Computed values

| compound | functional | remark | log10 of the forward rate constant in site⁻¹ s⁻¹ at 200 °C and unit coverages | log10 of the forward rate constant in site⁻¹ s⁻¹ at 300 °C and unit coverages | log10 of the forward rate constant in site⁻¹ s⁻¹ at 400 °C and unit coverages | log10 of the backward rate constant in site⁻¹ s⁻¹ at 300 °C and unit coverages |
|---|---|---|---|---|---|---|
| the reaction CHC(O)CHCO* + O* → CC(O)CHCO* + OH* on Rh(100) | harmonic transition-state theory on r2SCAN+rVV10//rev-vdW-DF2 | the same calculation in rev-vdW-DF2 missed its lab check on barriers | 2.4 | 4.2 | 5.4 | 4.1 |